At the MACE-MPA-0 (machine-learned potential) level, palladium selenide (Pd3Se2) in R32 (at 10 GPa) shows a lowest optical phonon frequency at Γ (imaginary shown as negative) of 102.8 cm^-1.

At the PET-OMat-S (machine-learned potential) level, Ti4PtLi intermetallic in P4/mmm (-2.4% (110) biaxial strain, out-of-plane dimension fixed) shows a lowest optical phonon frequency at Γ (imaginary shown as negative) of 104.8 cm^-1.

According to WC, L12 TiPd3 ((001)-plane biaxial strain: -1%) has a lowest optical phonon frequency at Γ (imaginary shown as negative) of 144.9 cm^-1.

At the DFT (PBEsol) level, lanthanum copper germanide (La3CuGe3) in Imm2 ((001)-plane biaxial strain: -2%) shows a lowest optical phonon frequency at Γ (imaginary shown as negative) of 54.83 cm^-1.

According to MACE-MPA-0 (machine-learned potential), ordered CaHf0.5Zr0.5P2 in P2/m has a lowest optical phonon frequency at Γ (imaginary shown as negative) of 92.37 cm^-1.

At the r2SCAN meta-GGA level, ordered In0.2Al0.8As0.4Sb0.6 in Cm (-1% strain applied along the [010] axis) shows a lowest optical phonon frequency at Γ (imaginary shown as negative) of 44.74 cm^-1.

According to DFT (PBEsol), ordered Sr0.5Ca0.5Rh2Sn2 in Cmmm (+1.5% strain applied along the [001] axis) has a lowest optical phonon frequency at Γ (imaginary shown as negative) of 50.79 cm^-1.

At the rVV10 level, C2BrNO in P-1 (at 3 GPa) shows a lowest optical phonon frequency at Γ (imaginary shown as negative) of 52.00 cm^-1.